Computed values

IrPtGe₂ (P2₁/m) by r²SCAN -> 400–700 nm absorption cross section per volume of a sphere in water in the small-particle limit 9.8 μm²/μm³, 700–1350 nm absorption cross section per volume of a sphere in water in the small-particle limit 3.6 μm²/μm³
MgAlC (R3̄m) by r2SCAN+rVV10 -> 400–700 nm absorption cross section per volume of a sphere in water in the small-particle limit 18 μm²/μm³, 700–1350 nm absorption cross section per volume of a sphere in water in the small-particle limit 11 μm²/μm³
La3Ge4Si2 (C2/m) by r²SCAN -> 400–700 nm absorption cross section per volume of a sphere in water in the small-particle limit 18 μm²/μm³, 700–1350 nm absorption cross section per volume of a sphere in water in the small-particle limit 4.3 μm²/μm³
MgAg₂In (P6₃/mmc) by r²SCAN -> 400–700 nm absorption cross section per volume of a sphere in water in the small-particle limit 12 μm²/μm³, 700–1350 nm absorption cross section per volume of a sphere in water in the small-particle limit 4.7 μm²/μm³
YGa (Cmcm) by r²SCAN -> 400–700 nm absorption cross section per volume of a sphere in water in the small-particle limit 19 μm²/μm³, 700–1350 nm absorption cross section per volume of a sphere in water in the small-particle limit 7.0 μm²/μm³
HfCoAl (P-62m) by r²SCAN -> 400–700 nm absorption cross section per volume of a sphere in water in the small-particle limit 11 μm²/μm³, 700–1350 nm absorption cross section per volume of a sphere in water in the small-particle limit 3.2 μm²/μm³
CaYIr₂Al (Imm2) by r²SCAN -> 400–700 nm absorption cross section per volume of a sphere in water in the small-particle limit 16 μm²/μm³, 700–1350 nm absorption cross section per volume of a sphere in water in the small-particle limit 6.2 μm²/μm³
Sc₄ZrIr₅ (P4/mmm) by r²SCAN -> 400–700 nm absorption cross section per volume of a sphere in water in the small-particle limit 20 μm²/μm³, 700–1350 nm absorption cross section per volume of a sphere in water in the small-particle limit 3.7 μm²/μm³
HfPd7As2 (I4/mmm) by r²SCAN -> 400–700 nm absorption cross section per volume of a sphere in water in the small-particle limit 14 μm²/μm³, 700–1350 nm absorption cross section per volume of a sphere in water in the small-particle limit 4.6 μm²/μm³
Ba₂Au₆GaBi (C2/m) by r²SCAN -> 400–700 nm absorption cross section per volume of a sphere in water in the small-particle limit 24 μm²/μm³, 700–1350 nm absorption cross section per volume of a sphere in water in the small-particle limit 5.0 μm²/μm³
Sc₂InAl₂ (P4/mbm) by r²SCAN -> 400–700 nm absorption cross section per volume of a sphere in water in the small-particle limit 13 μm²/μm³, 700–1350 nm absorption cross section per volume of a sphere in water in the small-particle limit 4.3 μm²/μm³
Zr₅Pb₃Sb (P6₃/mcm) by r²SCAN -> 400–700 nm absorption cross section per volume of a sphere in water in the small-particle limit 12 μm²/μm³, 700–1350 nm absorption cross section per volume of a sphere in water in the small-particle limit 5.0 μm²/μm³
Mg2NiIn3 (Cmcm) by r²SCAN -> 400–700 nm absorption cross section per volume of a sphere in water in the small-particle limit 10 μm²/μm³, 700–1350 nm absorption cross section per volume of a sphere in water in the small-particle limit 3.5 μm²/μm³
V4AuGaN2 (P-6m2) by r²SCAN -> 400–700 nm absorption cross section per volume of a sphere in water in the small-particle limit 14 μm²/μm³, 700–1350 nm absorption cross section per volume of a sphere in water in the small-particle limit 4.5 μm²/μm³
Cu₂Ge (Pnma) by r²SCAN -> 400–700 nm absorption cross section per volume of a sphere in water in the small-particle limit 16 μm²/μm³, 700–1350 nm absorption cross section per volume of a sphere in water in the small-particle limit 2.3 μm²/μm³
Ti₃SnN₂ (P6₃/mmc) by r²SCAN -> 400–700 nm absorption cross section per volume of a sphere in water in the small-particle limit 19 μm²/μm³, 700–1350 nm absorption cross section per volume of a sphere in water in the small-particle limit 3.8 μm²/μm³
La4Ni3Sn (Pmm2) by r²SCAN -> 400–700 nm absorption cross section per volume of a sphere in water in the small-particle limit 15 μm²/μm³, 700–1350 nm absorption cross section per volume of a sphere in water in the small-particle limit 5.8 μm²/μm³
La₃V₂N₆ (I4/mmm) by r²SCAN -> 400–700 nm absorption cross section per volume of a sphere in water in the small-particle limit 10 μm²/μm³, 700–1350 nm absorption cross section per volume of a sphere in water in the small-particle limit 4.0 μm²/μm³
Sr₃Y₃MgSe₈ (R3̄m) by r2SCAN+rVV10 -> 400–700 nm absorption cross section per volume of a sphere in water in the small-particle limit 1.1 μm²/μm³, 700–1350 nm absorption cross section per volume of a sphere in water in the small-particle limit 3.0 μm²/μm³
Cu₄Zn (C2/m) by r²SCAN -> 400–700 nm absorption cross section per volume of a sphere in water in the small-particle limit 30 μm²/μm³, 700–1350 nm absorption cross section per volume of a sphere in water in the small-particle limit 0.61 μm²/μm³
Hf₃Ir₅B₂ (P4/mbm) by r²SCAN -> 400–700 nm absorption cross section per volume of a sphere in water in the small-particle limit 11 μm²/μm³, 700–1350 nm absorption cross section per volume of a sphere in water in the small-particle limit 2.4 μm²/μm³
BaAu2GaGe (P4/nmm) by r²SCAN -> 400–700 nm absorption cross section per volume of a sphere in water in the small-particle limit 22 μm²/μm³, 700–1350 nm absorption cross section per volume of a sphere in water in the small-particle limit 4.3 μm²/μm³
Hf2ZrNiCu2Ga3 (Amm2) by r²SCAN -> 400–700 nm absorption cross section per volume of a sphere in water in the small-particle limit 13 μm²/μm³, 700–1350 nm absorption cross section per volume of a sphere in water in the small-particle limit 4.8 μm²/μm³
Sr₂Ir₃PdSi₄ (P4̄m2) by r²SCAN -> 400–700 nm absorption cross section per volume of a sphere in water in the small-particle limit 27 μm²/μm³, 700–1350 nm absorption cross section per volume of a sphere in water in the small-particle limit 4.4 μm²/μm³